Simulation summary

Within r2SCAN, Li₉Al₄Sn₅ [P3̄m1] is found to have an average Bader volume of Li of 4.1 Å^3, an average Bader volume of Al of 20.6 Å^3 and an average Bader volume of Sn of 45.7 Å^3. Al₂AmBr₈ [P2/c] was studied in r²SCAN+rVV10, where its average Bader volume of Al equals 5.3 Å^3, its average Bader volume of Am equals 24.0 Å^3 and its average Bader volume of Br equals 38.8 Å^3. K₂GdF₆ [P6̄2m] was studied in r2SCAN, where its average Bader volume of K equals 18.2 Å^3, its average Bader volume of Gd equals 13.3 Å^3 and its average Bader volume of F equals 14.6 Å^3. Sc2PdAu [Fm-3m] was studied in r2SCAN, where its average Bader volume of Sc equals 10.9 Å^3, its average Bader volume of Pd equals 24.9 Å^3 and its average Bader volume of Au equals 27.8 Å^3. Sr₃Al₄Sn₂ [P6̄2m] was studied in r2SCAN, where its average Bader volume of Sr equals 20.0 Å^3, its average Bader volume of Al equals 24.8 Å^3 and its average Bader volume of Sn equals 40.0 Å^3. Within r²SCAN+rVV10, InAl₂As₃ [Cc] is found to have an average Bader volume of In of 22.5 Å^3, an average Bader volume of Al of 7.4 Å^3 and an average Bader volume of As of 36.2 Å^3. Within r2SCAN, CeCm₄N₅ [R3̄m] is found to have an average Bader volume of Ce of 17.5 Å^3, a mean Bader volume per curium atom of 17.8 Å^3 and an average Bader volume of N of 14.3 Å^3. C₁₄H₁₄S₂ [P2₁/c] was studied in r²SCAN+rVV10, where its average Bader volume of C equals 10.9 Å^3, its average Bader volume of H equals 6.2 Å^3 and its average Bader volume of S equals 25.0 Å^3. VCoP2 [Pmc21] was studied in r2SCAN, where its average Bader volume of V equals 9.1 Å^3, its average Bader volume of Co equals 9.9 Å^3 and its average Bader volume of P equals 15.2 Å^3. BaPt₂Zn [R3̄m] was studied in r2SCAN, where its average Bader volume of Ba equals 28.1 Å^3, its average Bader volume of Pt equals 25.8 Å^3 and its average Bader volume of Zn equals 16.0 Å^3. Within r2SCAN, ScRuB4 [Cmmm] is found to have an average Bader volume of Sc of 9.5 Å^3, an average Bader volume of Ru of 13.8 Å^3 and an average Bader volume of B of 8.3 Å^3. Within r2SCAN, Zn5Al [C2/m] is found to have an average Bader volume of Zn of 15.0 Å^3 and an average Bader volume of Al of 13.0 Å^3.